At the HSE06 on r²SCAN geometries level, the recoil ejection of HfS3 from the surface of monoclinic HfO2(-111) with oxygen replaced by sulfur at 5.3 per nm², starting from the clean surface (HfS3 incl. shared ligands, outward surface-normal kick, 3 Hf-O, 5 S-Hf surface bonds, Hf 1.44 Å below the top atom, 1.31 nm² cell, 0 K) (remark: not checked against measurements) shows an unrelaxed removal energy of neutral HfS3 (all atoms fixed) of 17.32 eV.
According to r2SCAN meta-GGA, the recoil ejection of AlCl from the surface of initially adsorbate-free Al(100) slab with Cl added at an areal density of 6.3 nm⁻² (kick along the outward normal to the group fragment of 1 Al and 1 Cl as a whole with ligands that it shared with its neighbours, which has 7 Al-Al and 1 Cl-Al bonds to the surface and whose Al lies 5.03 Å below the highest atom, 1.27 nm² cell at 0 K) (remark: this method missed its lab check on differences between elements' cohesive energies) has a frozen-atom removal energy (to take neutral fragment of 1 Al and 1 Cl far away with every atom frozen) of 4.11 eV.